First-principles data

formula & symmetry & functional & result \\
\hline
Pd$_8$Ge$_2$Te & C2/m & r2SCAN & elastic constant (C11) 159 GPa; elastic constant (C12) 121 GPa; elastic constant (C13) 110 GPa; elastic constant (C22) 199 GPa; elastic constant (C23) 144 GPa; elastic constant (C33) 198 GPa \\
Cd$_4$Be$_3$Si$_3$O$_{12}$S & P$\bar{4}$3n & r2SCAN + spin-orbit coupling & valence spin splitting 0.00 meV; conduction spin splitting 0.00 meV \\
Rh$_3$PdGe$_4$ & Pm & r2SCAN & bulk modulus 166 GPa \\
AgAu$_4$Sb & Cmmm & HSE06 & theoretical band gap with spin-orbit coupling 0.00 eV \\
PbLaFe$_2$O$_6$ & Imm2 & r2SCAN+U & states at the Fermi level 0.11 per eV per atom \\
Ca$_6$Ag$_{16}$P & Im$\bar{3}$m & r2SCAN & plasma frequency 3.10 eV; rms Fermi velocity 4.62 ×10⁵ m/s; resistivity times mean free path 25.4 ×10⁻¹⁶ Ω m² \\
MgRuSbO$_6$ & P4$_2$nm & r2SCAN & bulk modulus 191 GPa \\
PtZn3 & Pmmn & r2SCAN & width of hyperbolic range 0.00 eV; mean interband ε2 from 800 to 2500 nm 37 \\
PbMgHg$_2$F$_8$ & P2/m & r2SCAN & electron mass (along a) 1.0 m_e; electron mass (along b) 1.1 m_e; electron mass (normal to the ab plane) 15 m_e \\
LaPtSn$_3$ & P2$_1$/m & r2SCAN & states at Fermi level with spin-orbit coupling 0.33 per eV per atom \\
KV$_3$O$_8$ & P2$_1$/m & r2SCAN & shear modulus 13.5 GPa; Young's modulus 35.1 GPa; Poisson ratio 0.30; density 3.32 g/cm³; hydrostatic bulk modulus 24.4 GPa; universal anisotropy index 25 \\
KMn$_5$(SeO$_3$)$_6$ & C2/c & r2SCAN+U & theoretical band gap 0.73 eV \\
BaPaTaO$_6$ & P$\bar{3}$1c & r2SCAN & mean Bader charge (Ba) 1.70 e; mean Bader charge (Pa) 2.94 e; mean Bader charge (Ta) 2.98 e; mean Bader charge (O) -1.27 e \\
Ca$_3$Au$_4$Ga$_4$ & Immm & r2SCAN & width of hyperbolic range 0.00 eV; mean interband ε2 from 800 to 2500 nm 41 \\
(NH$_4$)$_2$MoS$_4$ & Pnma & r2SCAN+rVV10 & theoretical band gap 1.71 eV \\
SrRhPtSi2 & I-4m2 & r2SCAN & field gradient Vzz (Si) 1.40 ×10²¹ V/m²; field gradient's asymmetry (Si) 0.55 \\